ordered Sn0.25Ge0.75Te0.25Se0.5S0.25 (Pm, No. 6), (1,1) superlattice by GW (G0W0@PBE) => calculated band gap 0.81 eV
ordered Sr0.5Ca0.5FeO2 (P4/mmm, No. 123), (1,1) superlattice by DFT-PBEsol => calculated band gap 0.00 eV